Simulation summary

clean TiN(100) surface, reaction [C6H5N]H* + WF6 → [C6H5N]WF5* + HF at a full inhibitor layer of aniline (bound by aniline → C6H6N* + ½ H2; 4.5 per nm²), less one molecule per cell,, 1.78 nm² cell, gas at 10 Pa; transition-state theory on rev-vdW-DF2//r2SCAN+rVV10 (remark: not checked against measurements; from a constrained structure, not a true saddle; the adsorbed precursor is ionized, so this holds only at about one per cell; the top may be a constrained point on the way into the layer; with estimated vibrations); log10 of the rate constant of the reaction from the adsorbed state in s⁻¹ (400 °C): 7.1
amorphous Al2O3 with 7.2 OH per nm², reaction O-H* + GaCl3 → O-GaCl2* + HCl, 1.11 nm² cell, gas at 10 Pa; transition-state theory on rev-vdW-DF2//r2SCAN+rVV10 (remark: this method missed its lab check on sticking probabilities; includes a surface proton's move; one patch of a glass that a learned potential made; other bonds change too; the saddle covers only part of the step; the slab has a lower form); log10 of the rate constant of the reaction from the adsorbed state in s⁻¹ (250 °C): 1.0
amorphous HfO2 with 6.7 OH/nm², reaction Hf(NEtMe)4 → HfC12H32N4(H)* (in which the surface's O-H bond parts, with what it took from the surface in brackets; Hf(NEtMe)4 = tetrakis(ethylmethylamido)hafnium) at a full inhibitor layer of bis(dimethylamino)dimethylsilane (bound by SiMe2(NMe2)2 + H* → SiC4H12N* + C2H7N; 1.7 per nm²), 1.19 nm² cell, gas at 10 Pa; transition-state theory on HSE06-D3(BJ)//r2SCAN+rVV10 (remark: not checked against measurements; one patch of a glass that a learned potential made; with estimated vibrations); log10 of the rate constant of the reaction from the adsorbed state in s⁻¹ (250 °C): 6.2; log10 of the forward rate per site in s⁻¹, ignoring the reverse reaction (250 °C): -0.3
dried a-SiO2 with strained, exposed Si sites and 1.4 free OH/nm², reaction [C6H5N]H* + Ru(EtCp)2 → [C6H5N]Ru(EtCp)* + EtCpH (Ru(EtCp)2 = bis(ethylcyclopentadienyl)ruthenium) at a full inhibitor layer of aniline (bound by aniline → C6H6N* + H*; 1.4 per nm²), less one molecule per cell,, 1.45 nm² cell, gas at 10 Pa; transition-state theory on optB88-vdW//r2SCAN+rVV10 (remark: not checked against measurements; crowded by its periodic images; one patch of a glass that a learned potential made; the slab has a lower form; with estimated vibrations); log10 of the rate constant of the reaction from the adsorbed state in s⁻¹ (250 °C): -17.0
bare (110) face of tungsten, reaction [C4H9S]* + Mo(MeCp)(CO)2(NO) → MeCp* + [C4H9S]Mo(CO)2(NO) (Mo(MeCp)(CO)2(NO) = dicarbonyl(methylcyclopentadienyl)(nitrosyl)molybdenum) at a full inhibitor layer of butanethiol (bound by BuSH → C4H9S* + ½ H2; 6.1 per nm²), less one molecule per cell,, 1.48 nm² cell, gas at 10 Pa; transition-state theory on optB88-vdW//r2SCAN+rVV10 (remark: not checked against measurements; from a constrained structure, not a true saddle; the reference layer relaxed to a lower form; with estimated vibrations); log10 of the rate constant of the reaction from the adsorbed state in s⁻¹ (250 °C): -23.0
wurtzite CoO(0001) with 5.7 bridging OH per nm² (a model of cobalt's native oxide), reaction RuCpEt(CO)2 → Ru(C5H5)(CO)2* + Et* (RuCpEt(CO)2 = dicarbonyl(cyclopentadienyl)(ethyl)ruthenium), 1.40 nm² cell, gas at 10 Pa; transition-state theory on HSE06-D3(BJ)//r2SCAN+rVV10 (remark: r2SCAN+rVV10 missed its lab check on sticking probabilities; a lower path may exist; the saddle may be that of another motion; with estimated vibrations); log10 of the rate constant of the reaction from the adsorbed state in s⁻¹ (250 °C): -9.4
amorphous MoO3 with an OH density of 4.1 nm⁻², as a model of native Mo oxide, reaction O-[C4H12NSi]* + HfCl4 → O-HfCl3* + [C4H12NSi]Cl at a full inhibitor layer of bis(dimethylamino)dimethylsilane (bound by SiMe2(NMe2)2 + H* → SiC4H12N* + C2H7N; 2.0 per nm²), less one molecule per cell,, 1.46 nm² cell, gas at 10 Pa; transition-state theory on optB88-vdW//r2SCAN+rVV10 (remark: not checked against measurements; a surface atom is drawn up, over an unknown barrier; from a constrained structure, not a true saddle; one patch of a glass that a learned potential made; the reference layer relaxed to a lower form; with estimated vibrations); log10 of the rate constant of the reaction from the adsorbed state in s⁻¹ (250 °C): -3.9
bare (0001) face of cobalt, reaction CoCp2 → Co(C5H5)* + C5H5* (CoCp2 = bis(cyclopentadienyl)cobalt) at a full inhibitor layer of butanethiol (bound by BuSH → C4H9S* + ½ H2; 6.1 per nm²), 1.47 nm² cell, gas at 10 Pa; transition-state theory on rev-vdW-DF2//r2SCAN+rVV10 (remark: not checked against measurements; a surface atom is drawn up, over an unknown barrier; from a constrained structure, not a true saddle; its electronic state is in doubt; with estimated vibrations); log10 of the rate constant of the reaction from the adsorbed state in s⁻¹ (250 °C): -35.9